With DFT (r2SCAN), we obtain for an In atom (bonded to 5 O; to 6 O without the defect; 3.77 Å from the defect) at interstitial H (charge -1; as H on metal; nearest metals Zn at 1.6 Å, Ga at 1.8 Å, Ga at 2.7 Å, In at 3.1 Å and Ga at 3.3 Å) in amorphous InGaZnO4 (remark: not checked against measurements; a learned potential made the glass; usually not the lowest form at this charge; without the cell's charged background, about 0.2 eV higher per unit of positive charge; with the core hole its sign may differ) an In 1s binding energy shift without final-state effects, relative to the In average in the defect-free film of 0.02 eV and an In 1s binding energy shift without final-state effects, relative to the same atom in the absence of the defect of -0.41 eV.

With DFT (r2SCAN), we obtain for an In atom (bonded to 6 O; 3.88 Å from the defect) at interstitial H (charge -1; as H on metal; nearest metals In at 1.8 Å, In at 2.2 Å, In at 2.5 Å, In at 3.0 Å and In at 3.1 Å) in amorphous In-Ga oxide (In:Ga = 3:1) (remark: not checked against measurements; a learned potential made the glass; usually not the lowest form at this charge; without the cell's charged background, about 0.2 eV higher per unit of positive charge; with the core hole its sign may differ) an In 1s binding energy shift without final-state effects, relative to the In average in the defect-free film of -0.33 eV and an In 1s binding energy shift without final-state effects, relative to the same atom in the absence of the defect of -0.02 eV.

With DFT (r2SCAN), we obtain for an In atom (bonded to 4 O; to 5 O without the defect; 3.52 Å from the defect) at an O vacancy (charge +2; the missing O was bonded to 2 In and 1 Ga; nearest metals Ga at 2.4 Å, In at 2.6 Å, Ga at 3.2 Å, In at 3.3 Å and Zn at 3.4 Å) in amorphous In-Ga-Zn-O (In:Ga:Zn = 3:1:2) (remark: not checked against measurements; a learned potential made the glass; without the cell's charged background, about 0.2 eV higher per unit of positive charge; with the core hole its sign may differ) an In 1s binding energy shift without final-state effects, relative to the In average in the defect-free film of 0.51 eV and an In 1s binding energy shift without final-state effects, relative to the same atom in the absence of the defect of 0.32 eV.

Calculations on an In atom (bonded to 6 O; 3.81 Å from the defect) at an O vacancy (charge +2; the missing O was bonded to 3 In and 1 Zn; nearest metals In at 2.4 Å, In at 2.6 Å, Zn at 2.6 Å, In at 2.7 Å and In at 3.3 Å) in amorphous In-Ga-Zn-O (In:Ga:Zn = 4:1:1) with DFT (r2SCAN) (remark: not checked against measurements; a learned potential made the glass; without the cell's charged background, about 0.2 eV higher per unit of positive charge; with the core hole its sign may differ) yield an In 1s binding energy shift without final-state effects, relative to the In average in the defect-free film of -0.40 eV and an In 1s binding energy shift without final-state effects, relative to the same atom in the absence of the defect of -0.24 eV.

With DFT (r2SCAN), we obtain for an In atom (bonded to 6 O; 3.31 Å from the defect) at an O vacancy holding one H (charge -1; as H on metal; the missing O was bonded to 4 In; nearest metals In at 1.7 Å, In at 1.9 Å, In at 2.2 Å, In at 3.1 Å and In at 3.7 Å) in amorphous In-Ga-Zn-O (In:Ga:Zn = 10:1:1) (remark: not checked against measurements; a learned potential made the glass; it may ionize in a larger cell; metals trap two of the electrons, and in HSE06 such forms are almost never as stable as charge +1; without the cell's charged background, about 0.2 eV higher per unit of positive charge; with the core hole its sign may differ) an In 1s binding energy shift without final-state effects, relative to the In average in the defect-free film of -0.26 eV and an In 1s binding energy shift without final-state effects, relative to the same atom in the absence of the defect of -0.16 eV.